DFT results

At the r²SCAN level, Sc2MgRh5B2 [P4/mbm] shows an atomic volume of 13.4 Å³ per atom.

At the r²SCAN level, La2RhAu3Ge4 [P-4m2] shows an atomic volume of 20.5 Å³ per atom.

At the r2SCAN+rVV10 level, K3Y2BiS6 [C2/m] shows an atomic volume of 25.9 Å³ per atom.

According to r²SCAN, MgInVS4 [Imma] has an atomic volume of 20.9 Å³ per atom.

At the r2SCAN+rVV10 level, Ag3PuCl6 [R-3] shows an atomic volume of 25.4 Å³ per atom.

At the r²SCAN level, Sc4AuSnN [Cmcm] shows an atomic volume of 19.5 Å³ per atom.

At the r²SCAN level, CaNi2Ga [P63/mmc] shows an atomic volume of 17.8 Å³ per atom.

At the r2SCAN+U+rVV10 level, Ni(SO4)2 [C2/m] shows an atomic volume of 12.2 Å³ per atom.